We ran r2SCAN on Sr3Si9B36C (space group R3m) and found that its total magnetic moment per atom is 0.0 Bohr magnetons per atom.